Calculated properties

Crystal  Space group  System  Theory  Remark  Result
Tl₂CdGeS₄  I4̄2m  -  PET-MAD-S 1.6 (machine-learned potential)  without LO-TO splitting  highest-frequency Γ mode without LO–TO splitting 370 cm-1
In7AlP6As2  R3m  neutral Al-on-In antisite (site 7 of 7), 48-atom cell, from the pure elements  r²SCAN  -  defect formation energy -0.66 eV